DFT results

Ca4Sb2O9 (P-3c1) was studied in r²SCAN, where its calculated band gap E$_g$ equals 3.8 eV.
A (1 0 0)-oriented surface of tetragonal Ti$_4$N$_5$ (I4/m) was studied in GGA-PBEsol, where its WF equals 4.4 eV.
Within r²SCAN+rVV10, Sr2PdBe (R3m) is found to have a shear modulus of 10 GPa and an E of 27 GPa.
Within r²SCAN, a (10$\bar{1}$2)-oriented surface of hexagonal Zr$_5$Ge$_3$B (P6$_3$/mcm) is found to have a WF of 3.9 eV.
Nd3Sb2Se (Immm) was studied in r²SCAN+rVV10 (remark: 100% if the elements aren't told apart), where its Wulff area fraction of the main facet family equals 67 %.
Ti5Ir (Cmmm) was studied in r²SCAN, where its shear modulus equals 52 GPa and its E equals 138 GPa.
hexagonal LaNi$_3$Ge$_2$ (P6$_3$/mmc) was studied in r²SCAN, where its magnetization M equals 0.0 μB/atom.
Within r²SCAN, a (1 0 0)-oriented surface of tetragonal Mn$_2$FeZnN (P4/mmm) (remark: on the MnZn side of (100), next to Mn and Zn) is found to have a DFT-r2SCAN energy of side-by-side H$_2$ dissociation products of -0.40 eV.
A (1 5 0)-oriented surface of orthorhombic Ti$_2$ZnO (Cmcm) was studied in r²SCAN, where its surface energy σ equals 1.5 J m-2.
Within r²SCAN, Ta3Re (Fm-3m) is found to have a formation energy per atom of -0.2 eV atom⁻¹.
The (01-18) surface of ZnAlAsSe (R3m) was studied in r²SCAN+rVV10, where its surface energy σ equals 0.8 J m-2.
Within r²SCAN+rVV10, interstitial Cu in Cd2ZnTe2Se (Cmc21) (remark: may include the filling of a band) is found to have a binding energy of a single interstitial Cu atom of -2.28 eV.